Sr2CuO2IBr (I4mm) by r²SCAN+U+rVV10 => electrons per atom (filled shells, Br 4p) 5.7, band centre from the valence band top (filled shells, Br 4p) -2.16 eV
C<sub>7</sub>H<sub>15</sub>B<sub>10</sub>CoS<sub>2</sub> (No. 2) by r²SCAN+rVV10 => electrons per atom (filled shells, S 3p) 4.4, band centre from the valence band top (filled shells, S 3p) -2.28 eV
Ba<sub>2</sub>NbO<sub>6</sub>Pr (No. 148) by r2SCAN => electrons per atom (filled shells, O 2p) 5.0, band centre from the valence band top (filled shells, O 2p) -1.44 eV
Bi<sub>2</sub>SbSc<sub>4</sub>Te (No. 10) by r²SCAN+rVV10 => electrons per atom (filled shells, Sc 3d) 1.8, band centre from the Fermi level (filled shells, Sc 3d) -2.63 eV, electrons per atom (filled shells, Bi 6s) 1.7, band centre from the Fermi level (filled shells, Bi 6s) -11.43 eV, electrons per atom (filled shells, Bi 6p) 4.0, band centre from the Fermi level (filled shells, Bi 6p) -2.86 eV
Y4Sc3 (C2/m) by r2SCAN => electrons per atom (filled shells, Y 4d) 2.2, band centre from the Fermi level (filled shells, Y 4d) -0.94 eV, electrons per atom (filled shells, Sc 3d) 1.7, band centre from the Fermi level (filled shells, Sc 3d) -0.79 eV
NdFeSi2 (Cmcm) by r2SCAN => electrons per atom (filled shells, Nd 5d) 2.4, band centre from the Fermi level (filled shells, Nd 5d) -2.69 eV, electrons per atom (filled shells, Fe 3d) 6.9, band centre from the Fermi level (filled shells, Fe 3d) -2.35 eV, electrons per atom (filled shells, Si 3p) 2.9, band centre from the Fermi level (filled shells, Si 3p) -3.56 eV
Hf2TiNi2Rh2As4 (Pm) by r2SCAN => electrons per atom (filled shells, Rh 4d) 8.3, band centre from the Fermi level (filled shells, Rh 4d) -2.89 eV, electrons per atom (filled shells, As 4s) 1.5, band centre from the Fermi level (filled shells, As 4s) -12.07 eV, electrons per atom (filled shells, As 4p) 3.7, band centre from the Fermi level (filled shells, As 4p) -4.30 eV
HfMnTa (No. 74) by r2SCAN => electrons per atom (filled shells, Hf 5d) 3.0, band centre from the Fermi level (filled shells, Hf 5d) -1.62 eV, electrons per atom (filled shells, Ta 5d) 4.1, band centre from the Fermi level (filled shells, Ta 5d) -1.97 eV, electrons per atom (filled shells, Mn 3d) 5.8, band centre from the Fermi level (filled shells, Mn 3d) -1.76 eV
C<sub>4</sub>F<sub>12</sub>O<sub>5</sub>Sb<sub>2</sub> (No. 15) by r²SCAN+rVV10 => electrons per atom (filled shells, Sb 5s) 0.7, band centre from the valence band top (filled shells, Sb 5s) -8.06 eV, electrons per atom (filled shells, Sb 5p) 1.0, band centre from the valence band top (filled shells, Sb 5p) -4.82 eV, electrons per atom (filled shells, C 2p) 1.7, band centre from the valence band top (filled shells, C 2p) -6.55 eV
Cs2CuAuH6 (I4/mmm) by r2SCAN => electrons per atom (filled shells, Cs 5p) 6.0, band centre from the valence band top (filled shells, Cs 5p) -8.34 eV, electrons per atom (filled shells, Cu 3d) 9.8, band centre from the valence band top (filled shells, Cu 3d) -0.92 eV, electrons per atom (filled shells, Au 5d) 9.5, band centre from the valence band top (filled shells, Au 5d) -4.65 eV
RhPtGe2 (Pmc21) by r2SCAN => electrons per atom (filled shells, Rh 4d) 8.4, band centre from the Fermi level (filled shells, Rh 4d) -3.07 eV, electrons per atom (filled shells, Pt 5d) 8.9, band centre from the Fermi level (filled shells, Pt 5d) -4.14 eV, electrons per atom (filled shells, Ge 4s) 1.4, band centre from the Fermi level (filled shells, Ge 4s) -9.28 eV
K3Tl3MnBr8 (R-3m) by r²SCAN+U+rVV10 => electrons per atom (filled shells, K 3p) 6.0, band centre from the valence band top (filled shells, K 3p) -12.36 eV, electrons per atom (filled shells, Tl 6s) 2.0, band centre from the valence band top (filled shells, Tl 6s) -3.43 eV, electrons per atom (filled shells, Tl 6p) 0.8, electrons per atom (filled shells, Mn 3d) 5.2
Rb2Tl3PuO6 (C2/m) by r²SCAN+U => electrons per atom (filled shells, Rb 4p) 5.9, band centre from the valence band top (filled shells, Rb 4p) -9.99 eV, electrons per atom (filled shells, Tl 6s) 1.7, band centre from the valence band top (filled shells, Tl 6s) -3.72 eV, electrons per atom (filled shells, Tl 6p) 0.7, band centre from the valence band top (filled shells, Tl 6p) -2.51 eV
BiLa<sub>3</sub>Rb<sub>4</sub>S<sub>8</sub> (No. 166) by r²SCAN+rVV10 => electrons per atom (filled shells, Rb 4p) 6.0, band centre from the valence band top (filled shells, Rb 4p) -9.96 eV, electrons per atom (filled shells, La 5d) 1.7, electrons per atom (filled shells, La 4f) 0.2, band centre from the valence band top (filled shells, La 4f) -0.70 eV, electrons per atom (filled shells, Bi 6s) 2.0
AgGe<sub>4</sub>La<sub>2</sub>Pt<sub>3</sub> (No. 115) by r2SCAN => electrons per atom (filled shells, Ag 4d) 9.7, band centre from the Fermi level (filled shells, Ag 4d) -5.36 eV, electrons per atom (filled shells, Ge 4s) 1.4, band centre from the Fermi level (filled shells, Ge 4s) -9.03 eV, electrons per atom (filled shells, Ge 4p) 2.8, band centre from the Fermi level (filled shells, Ge 4p) -3.48 eV
BaCuF<sub>7</sub>In (No. 15) by r²SCAN+U => electrons per atom (filled shells, In 5p) 0.5, band centre from the valence band top (filled shells, In 5p) -3.43 eV, electrons per atom (filled shells, F 2p) 5.7, band centre from the valence band top (filled shells, F 2p) -2.22 eV